DFT results

Within DFT (r2SCAN), MgNi2P (space group Cmcm) is found to have a ħω_p (intraband, unscreened) of 4.51 eV, a lowest unscreened intraband plasma energy over electric-field directions of 4.17 eV, an energy of the lowest plasmon mode of 18.90 eV, a solar absorptance of an opaque sample of 45 %, a luminous transmittance of a 10 nm thick film of 30 % and a spectral width of the hyperbolic regime of 0.00 eV.

niobium monoarsenide (NbAs) (space group Pnma, orthorhombic) was studied in DFT (r2SCAN), where its average atomic basin volume of niobium from Bader analysis equals 14.8 Å³ and its average atomic basin volume of arsenic from Bader analysis equals 21.3 Å³.